Calculated properties

Within HSE06 hybrid DFT, LiNbRhAl [F-43m] is found to have a Poisson's ratio (Hill) of 0.259, a polycrystalline longitudinal sound velocity of 6.632 km/s, a polycrystalline transverse sound velocity of 3.784 km/s and a Debye temperature (elastic) of 517.6 K. barium titanium trisulfide (BaTiS3) [Pm-3m] was studied in r2SCAN meta-GGA, where its Poisson's ratio (Hill) equals 0.274, its polycrystalline longitudinal sound velocity equals 5.734 km/s, its polycrystalline transverse sound velocity equals 3.200 km/s and its Debye temperature (elastic) equals 376.3 K.